Simulation summary

| formula | symmetry | case | theory | remark | result |
|---|---|---|---|---|---|
| Ru(0001) slab with H adatoms in threefold fcc sites at full monolayer coverage | - | Si atom (bonded to H and 2 Cl, and to 3 Ru of the surface) of intact adsorbed SiCl2, coverage 0.99 per nm² | RPBE ΔSCF on r2SCAN+rVV10 geometries | its lab check passed, but had no case like this; a bond of the surface opens | E_B(Si 2p3/2) (E_F = 0, calibrated to one experimental line) 100.89 eV |
| cubic Pt-Al compound PtAl | P2_13, No. 198 | isolated 0.73 nm thick (100) slab, 6 atomic layers, both faces Al/Pt-terminated and cut 0.92 Å above the next Al/Pt layer, with 4.2 Cl atoms/nm² adsorbed in an ordered layer on the top face | RPBE on rescaled r2SCAN geometries | this method missed its lab check on elements' work functions | (Φ_top + Φ_bottom)/2 5.02 eV |
| hexagonal titanium diboride | P6/mmm, No. 191 | AlB2-type structure, in tension along [0001], other stresses relaxed | RPBE | the same calculation in r2SCAN missed its lab check; in r2SCAN an instability sets in before the peak | ideal strength in tension (first peak of the true stress vs. strain curve) 58.1 GPa |
| Ta diffusion along the coincident-site Rh(111)/SiO2(0001) heterointerface (O-terminated α-quartz SiO2) | - | matched at 13:4 surface cells, rotated by 13.9°, SiO2 strained by -1.5% and -1.5% | RPBE | the same calculation in r2SCAN missed its lab check; an idealized interface | migration energy of the substitutional tantalum–rhodium vacancy complex along [-101] 2.57 eV; migration energy of the substitutional tantalum–rhodium vacancy complex along [1-21] 2.57 eV |
| gas-phase silylation reaction Ga(CH3)3 + Si2Cl6 → Ga(SiCl3)(CH3)2 + SiCl3CH3 | - | - | transition-state theory with Eckart tunneling on PW6B95-D3(BJ)//ωB97X-D3(BJ) | not checked against measurements | common logarithm of the high-pressure limiting rate coefficient in cm³ molecule⁻¹ s⁻¹ at 100 °C -30.4; common logarithm of the high-pressure limiting rate coefficient in cm³ molecule⁻¹ s⁻¹ at 200 °C -27.3; common logarithm of the high-pressure limiting rate coefficient in cm³ molecule⁻¹ s⁻¹ at 300 °C -25.2; common logarithm of the high-pressure limiting rate coefficient in cm³ molecule⁻¹ s⁻¹ at 400 °C -23.7 |
| In2O3 (cubic, Ia-3) with a substitutional Se content of 9.5×10²⁰/cm³ (3.12% of In lattice sites) | - | periodic array of neutral dopants, site beside 6 O, at the undoped r2SCAN lattice, site symmetry 1, no spin-orbit coupling | LAK on r2SCAN geometries | not checked against measurements; another form is close in energy, and other methods may prefer it | calculated average energy of the next-to-lowest dopant band within the band gap, referenced to the valence-band maximum 0.54 eV; calculated lower edge of the second-lowest in-gap impurity band relative to the valence band maximum 0.40 eV; calculated upper edge of the second-lowest dopant-induced band in the band gap above the valence-band maximum 0.57 eV; electron occupancy of the next-to-lowest impurity band in the gap 100 %; on-site Se contribution to the second-lowest impurity band in the forbidden gap 15 %; localization on the atoms neighbouring Se of the second-lowest in-gap impurity band 64 % |
| hexagonal tantalum(III) nitride | P-62m, No. 189 | W in solid solution, rich limits set by the pure elements or spontaneous vacancies, ignoring other compounds | optB86b-vdW on r2SCAN geometries | not checked against measurements; may not be converged with the cell's size; this route is in doubt | equilibrium interstitial diffusion activation energy Q in the Ta-rich limit, measured from its lowest-energy site 10.25 eV; equilibrium interstitial diffusion activation energy Q in the N-rich limit, measured from its lowest-energy site 12.93 eV |
| amorphous Ga-Zn mixed oxide with a molar Ga-to-Zn ratio of 5:1 | - | O atom (bonded to 2 Ga and 1 Zn; 3.34 Å from the defect) at an O vacancy (charge +2; the missing O was bonded to 3 Ga; nearest metals Ga at 1.7 Å, Ga at 2.4 Å, Ga at 2.7 Å, Ga at 2.9 Å and Ga at 3.2 Å) | HSE06 on r2SCAN geometries | such values missed their lab check; a learned potential made the glass | nuclear quadrupole coupling constant C_Q of ¹⁷O 4.82 MHz |
| O interstitial defect in the vicinity of the orthorhombic Hf0.5Zr0.5O2(100)/a-SiO2 interface | - | 4.4 Å into the amorphous SiO2 from interface 1, bonded to 2 Si at charge 0, bonded to 2 Si at charge -2 | HSE06 | one site in one model; the defect moves or rebonds away from this site | net spin moment of the cell at charge -1 1 μ_B; distance from the O atom to its nearest bonded neighbor, Si, in the -1 charge state 1.564 Å; net atomic charge on the O atom from IAO population analysis, charge state -1 -0.93 e; largest atomic Hirshfeld spin population, on O, charge state -1 0.87 μ_B |
| beta-Ga2O3 | C2/m | Cl on O's site next to Li on Ga's site, charge +1, spin 1, on the Ga site with 4 O at a mean 1.84 Å and the O site with 3 Ga at a mean 1.91 Å, about Cs symmetry, nucleus: Ga with 4 O at 1.82 to 1.89 Å, 1.89 Å from the atom with the most spin, mean of 2 alike | PBEsol on HSE06 geometries | the sign means little, as η is near 1 | ⁶⁹Ga quadrupole coupling constant -21.2 MHz |
| monoclinic hafnium dioxide | - | Nb-for-Hf substitution (Nb_Hf), in its lowest form at each charge | r2SCAN | not checked against measurements | trap level E_t − E_v (+/0) 3.14 eV; d(E_T − E_V)/dp, +1/0 level 19 meV/GPa; pressure dependence of the (+1/0) level depth below E_C, d(E_C − E_T)/dP -14 meV/GPa |
| CH3O on Rh(111) with 3.0 preadsorbed PF3 per nm² | - | 1.01 nm² cell | optB88-vdW//rev-vdW-DF2 | the same calculation in rev-vdW-DF2 missed its lab check on clean surfaces | formation energy referenced to gas-phase CH4, H2O and H2 0.68 eV; adsorption energy relative to that on the clean surface (positive = destabilized) -0.08 eV |
| gaseous GaCl3(NMe3) | - | name: trichloro(trimethylamine)gallium | binary-encounter-Bethe (BEB) theory on G0W0 levels//ωB97X-D3(BJ) | this method missed its lab check | total electron-impact ionization cross section at the peak 23.5 Å² |
| a-In-Ga-Zn-O (In:Ga:Zn = 3:1:2) containing an O_i defect | - | charge 0, as a peroxide ion, with O bonded to Zn at 1.93 Å, In at 2.44 Å, and O bonded to In at 2.27 Å, In at 2.31 Å, In at 2.32 Å | r2SCAN | a learned potential made the glass | d_O–O 1.477 Å; wavenumber of the highest harmonic normal mode of the defect in a frozen host 876 cm^-1; average net Bader charge on that O -0.71 e |
| the gas-phase dissociative electron attachment e⁻ + ZnCpMe → ZnCp⁻ + CH3 | - | - | CCSD(T)//ωB97X-D3(BJ) | not checked against measurements | 0 K thermochemical threshold energy 1.40 eV |
| interstitial O atom beneath the Pt(111) surface | - | the most weakly bound atom of an adsorbed layer of 14.8 O atoms/nm² (7 per cell), with the others left on the surface, most stable site 2.15 to 4.3 Å deep | rev-vdW-DF2 | metastable, as a structure with a displaced host atom lies lower | vibrational wavenumber of O in the frozen host (lowest of its three modes) 514 cm^-1; O vibrational frequency (second highest of three modes, frozen lattice) 519 cm^-1; O vib. freq. (fixed host, max. of 3 modes) 526 cm^-1 |
| amorphous In-Ga oxide (In:Ga = 3:1) | - | O atom (bonded to 3 In at 2.09 to 2.12 Å), defect-free, quenched sample 7 | r2SCAN | such values missed their lab check; a learned potential made the glass | nuclear quadrupole coupling constant C_Q of ¹⁷O 3.22 MHz; η (EFG) 0.46 |
| amorphous La2Si2O7 | - | reaction Si-O + HF → Si-F + H-O of one molecule with one Si-O bond, at one 1.61 Å bond picked for a low transition state, with the attacked Si bonded to 4 O, and the leaving O to 1 Si and 2 La at angles of 121° and 125° to the bond | PBE0-D3(BJ) on r2SCAN+rVV10 geometries | barely checked against measurements; a learned potential made the glass; other bonds change too; probably about 0.2 eV too low, to judge by coupled cluster on molecules; the search is unsure in glasses with a metal; includes the molecule's move from another atom, where it may react more easily; next to no barrier is left with zero-point energy; the attacked bond doesn't fully break | reaction barrier measured from the molecule's most stable state beside the bond 0.04 eV |
| V_Si(H)_2 complex in the near-interface region of Si3N4 on Si(001) | - | 1.2 Å into the Si from interface 1 | r2SCAN | one site in one model; one charge is only metastable; includes a wider rearrangement of the stack; the same calculation in HSE06 missed its lab check | ε(+2/+1) − E_VBM, Si -0.85 eV; ε(+2/0) − E_VBM, Si -1.02 eV; ε(+1/0) − E_VBM, Si -1.20 eV; ε(0/-1) − E_VBM, Si 1.75 eV; ε(0/-2) − E_VBM, Si 1.49 eV |
| NH2/NH-terminated β-Si3N4(10-10) (4.5 NH2/nm², 4.5 NH/nm²) | - | etch step (*N)3Si(NH2) + HCl(g) → (*N)2SiCl(NH2) + *NH (HCl breaking the Si-N back bond), 1.32 nm² cell | HSE06-D3(BJ)//r2SCAN+rVV10 with a ωB97M-V cluster correction | not checked against measurements; a proton is already shared or passed in the adsorbed state | adsorption energy E_ads before reaction (negative = exothermic) -1.46 eV |
| hexagonal niobium(III) nitride | P-6m2, No. 187 | K diffusion by exchange with a vacancy, on Nb's site, paired with a vacancy of Nb | r2SCAN | this method missed its lab check; a structure wasn't relaxed in its final electronic state | activation energy of diffusion at a fixed vacancy concentration 2.25 eV |
| amorphous In-Ga-Zn oxide (In:Ga:Zn = 2:1:3) | - | Zn atom (bonded to 4 O at 1.92 to 2.03 Å), defect-free, quenched sample 7 | r2SCAN | such values missed their lab check; a learned potential made the glass | ⁶⁷Zn quadrupolar coupling constant C_Q 24.1 MHz; η (EFG) 0.72 |
| the reaction Ir(cod)(Cp)* → Ir(Cp)* + cod* on Ir(211) precovered with 7.7 NH per nm² | - | 1.82 nm² cell, cod: 1,5-cyclooctadiene | harmonic transition-state theory on r2SCAN+rVV10//rev-vdW-DF2 | the same calculation in rev-vdW-DF2 missed its lab check on clean surfaces' barriers; DFT didn't follow the whole path; may be too fast, as any rise to the separated fragments isn't counted | log10(s_r) at 300 °C, with s_r the reactive sticking coefficient without blocking by the layer -15.0 |
| C on O's site near the interface of amorphous SiO2 on β-Ga2O3(-201) | - | 3.2 Å into the β-Ga2O3 from interface 1 | HISS | one site in one model; shallow levels aren't counted; includes a wider rearrangement of the stack; its depth differs with its charge | stable defect charge with Fermi energy at the valence band top of β-Ga2O3 6 e; preferred charge state for Fermi level at CBM (β-Ga2O3) -2 e |